First-principles data

compound, space group, system, measured, functional, remark, result
NaSbTe2, "R3m, #160", -, -, DFT-HSE06, -, average electron effective mass 0.15 m₀
MgPt2Al, "I4/mmm, #139", -, -, DFT-r2SCAN, -, ρλ perpendicular to the c-axis 17.57 10⁻¹⁶ Ω m²; product of resistivity and electron mean free path along the c direction 7.058 10⁻¹⁶ Ω m²
ordered Sn0.25Si0.625Ge0.125, "Pm, #6", -, -, DFT-PBEsol, -, longitudinal sound velocity vl (polycrystalline) 5.718 km s⁻¹; transverse sound velocity vt of the polycrystalline aggregate 3.329 km s⁻¹; Debye temperature from elastic constants 382.8 K
NbNi2Cu, "P4/mmm, #123", -, -, MGGAC, -, DOS within ~0.2 eV of EF 1.018 states/eV per atom; mean Fermi speed 2.811 10⁵ m/s
Nb3Rh, "Pm-3n, #223", "ε_biax = +1.5% in the (001) plane, all other strains zero", "unstrained Nb3Rh (A15, Pm-3n): band gap 0 eV (a metal, no gap)", WC, -, calculated band gap 0.0 eV
Nb2Sn, Cmmm, -, -, r2SCAN+rVV10, -, average volume per atom 19 Å³/atom
ScInPbBr6, "P312, #149", -, -, DFT (LDA), -, c13 16.00 GPa; c33 23.47 GPa; c44 7.93 GPa; polycrystalline Poisson's ratio ν (Hill average) 0.393; longitudinal sound velocity vl (polycrystalline) 2.489 km s⁻¹; transverse sound velocity vt of the polycrystalline aggregate 1.047 km s⁻¹
MgBeGe2P4, "I-4, #82", under biaxial strain of +2% in the (110) plane, -, PET-OMAD-S (machine-learned potential), without LO-TO splitting, highest Γ-point phonon frequency 517 cm^-1
Ti2Mo2C3N, "Cmmm, #65", -, -, PET-MAD-S 1.6 (machine-learned potential), -, K0 269 GPa
Pt, Cmcm, -, -, DFT-HSE06, -, DOS within ~0.2 eV of EF 1.064 states/eV per atom; mean Fermi speed 7.221 10⁵ m/s
BaIn2Te2Se2, "C2, #5", -, -, DFT-PBEsol, -, calculated band gap 1.3 eV
Pb6CdTe7, I4/mmm, -, -, DFT-PBEsol, -, formation enthalpy -0.3 eV atom⁻¹